DFT results

Compound & Symmetry & Method & Result \\
\hline
SrCa2N2 & Pbcn & r2SCAN & volume 19 Å³/atom \\
BaZrF6 & Cmme & r2SCAN & theoretical density 4.74 g/cm3; formation energy with respect to competing phases 9 meV/atom; atomization energy per atom 5.79 eV atom⁻¹ \\
Cl6HgMnRb2 & Fm-3m & r2SCAN+U & theoretical density 3.83 g/cm3; formation energy with respect to competing phases 22 meV/atom \\
Na5O8V3 & F222 & r2SCAN & theoretical density 3.89 g/cm3; formation energy with respect to competing phases 91 meV/atom; atomization energy per atom 4.91 eV atom⁻¹ \\
GeLi2MgO4 & Pmn2_1 & r2SCAN & theoretical density 3.38 g/cm3; formation energy with respect to competing phases -14 meV/atom; atomization energy per atom 4.87 eV atom⁻¹ \\
BaNa & Cmcm & PBE & theoretical density 2.54 g/cm3; formation energy with respect to competing phases 42 meV/atom; atomization energy per atom 1.46 eV atom⁻¹; DOS at E_F 1.14 per eV per atom \\
BiKS2 & R-3m & r2SCAN+rVV10 & formation enthalpy -1.0 eV atom⁻¹ \\
Cr2MoO6 & P42/mnm & r2SCAN & volume 10 Å³/atom \\
FeBe4Al & F-43m & r2SCAN & magnetization M 0.0 Bohr magnetons per atom \\
Al3Cs2F13Tl2 & P4mm & r2SCAN & volume 15 Å³/atom \\
TcMnGa2 & Fm-3m & r2SCAN & bulk elastic modulus 157 GPa \\
AcOPZn & P4/nmm & r2SCAN & volume 19 Å³/atom \\